First-principles data

formula & symmetry & functional & remark & result \\
\hline
ZrBeAl & P-6m2 & r2SCAN+rVV10 & - & ratio of the second-largest to the largest principal plasma energy 0.54; solar absorptivity of a planar surface 49 %; visible light transmittance of a film 10 nm thick 29 %; quasi-static Q_LSPR (−ε1/ε2) at 633 nm 0.00; reflectivity at 633 nm 49 %; polarised reflectance contrast ΔR at 633 nm 11 points \\
Li19Cu2Zn3Si8 & #160 & r2SCAN meta-GGA & - & ratio of the second-largest to the largest principal plasma energy 1; solar absorptivity of a planar surface 54 %; visible light transmittance of a film 10 nm thick 45 %; quasi-static Q_LSPR (−ε1/ε2) at 633 nm 0.00; reflectivity at 633 nm 30 %; polarised reflectance contrast ΔR at 633 nm 25 points \\
Ta2S & #129 & r2SCAN meta-GGA & - & ratio of the second-largest to the largest principal plasma energy 1; solar absorptivity of a planar surface 42 %; visible light transmittance of a film 10 nm thick 28 %; quasi-static Q_LSPR (−ε1/ε2) at 633 nm 0.18; reflectivity at 633 nm 57 %; polarised reflectance contrast ΔR at 633 nm 13 points \\
MgCu2 & #194 & r2SCAN meta-GGA & - & ratio of the second-largest to the largest principal plasma energy 1; solar absorptivity of a planar surface 17 %; visible light transmittance of a film 10 nm thick 36 %; quasi-static Q_LSPR (−ε1/ε2) at 800 nm 3.77; reflectivity at 800 nm 92 %; polarised reflectance contrast ΔR at 800 nm 1 points \\
Pb4Sb2Te & R-3m & r2SCAN meta-GGA & only rough, in a semimetal & ratio of the second-largest to the largest principal plasma energy 1 \\
SrAl5Si & P4/mmm & r2SCAN meta-GGA & - & ratio of the second-largest to the largest principal plasma energy 1; solar absorptivity of a planar surface 23 %; visible light transmittance of a film 10 nm thick 15 %; quasi-static Q_LSPR (−ε1/ε2) at 300 nm 2.44; reflectivity at 300 nm 83 %; polarised reflectance contrast ΔR at 300 nm 5 points \\
Th3Ni4In13 & #223 & r2SCAN meta-GGA & - & ratio of the second-largest to the largest principal plasma energy 1; solar absorptivity of a planar surface 38 %; visible light transmittance of a film 10 nm thick 19 %; quasi-static Q_LSPR (−ε1/ε2) at 633 nm 0.21; reflectivity at 633 nm 62 %; polarised reflectance contrast ΔR at 633 nm 0 points \\
Sc2Ta2C3N & #166 & r2SCAN meta-GGA & - & ratio of the second-largest to the largest principal plasma energy 1; solar absorptivity of a planar surface 55 %; visible light transmittance of a film 10 nm thick 45 %; quasi-static Q_LSPR (−ε1/ε2) at 633 nm 0.00; reflectivity at 633 nm 27 %; polarised reflectance contrast ΔR at 633 nm 3 points \\
Na4GaVO4 & #166 & r2SCAN meta-GGA & - & ratio of the second-largest to the largest principal plasma energy 0.83; solar absorptivity of a planar surface 50 %; visible light transmittance of a film 10 nm thick 95 %; quasi-static Q_LSPR (−ε1/ε2) at 633 nm 0.00; reflectivity at 633 nm 58 %; mean imaginary relative permittivity ε″ due to interband transitions in the 800–2500 nm range 2.4 \\
Sc4HfTiN6 & #5 & r2SCAN meta-GGA & - & ratio of the second-largest to the largest principal plasma energy 0.99; solar absorptivity of a planar surface 51 %; visible light transmittance of a film 200 nm thick 15 %; quasi-static Q_LSPR (−ε1/ε2) at 555 nm 0.00; reflectivity at 555 nm 8 %; polarised reflectance contrast ΔR at 555 nm 0 points \\
RhO2 & #136 & r2SCAN meta-GGA & - & ratio of the second-largest to the largest principal plasma energy 1; solar absorptivity of a planar surface 64 %; visible light transmittance of a film 20 nm thick 37 % \\
TbDyTe2 & #166 & r2SCAN meta-GGA & - & ratio of the second-largest to the largest principal plasma energy 1; solar absorptivity of a planar surface 41 %; visible light transmittance of a film 10 nm thick 74 %; quasi-static Q_LSPR (−ε1/ε2) at 532 nm 0.09; reflectivity at 532 nm 25 %; polarised reflectance contrast ΔR at 532 nm 0 points \\